Computed values

a mean-field microkinetic model on r2SCAN+rVV10//rev-vdW-DF2 (worse than guessing on published processes) gives thermal atomic layer deposition of Mo on Mo(110) from Mo(PF3)6 and HCHO, with Mo(PF3)6 dosed first (doses: 10 Pa for 2 s then 100 Pa for 10 s, with 5 s purges) (remark: this model missed its lab check; saturation is unsure, as dense layers rebuild the surface; no growth of Mo, with solid C favoured; that may be false, as this functional puts deposition too far uphill) a net growth per cycle of molybdenum at a deposition temperature of 100 °C of 0.00 atoms/nm², a net growth per cycle of molybdenum at a deposition temperature of 200 °C of 0.00 atoms/nm², a net growth per cycle of molybdenum at a deposition temperature of 300 °C of 0.00 atoms/nm² and a net growth per cycle of molybdenum at a deposition temperature of 400 °C of 0.00 atoms/nm².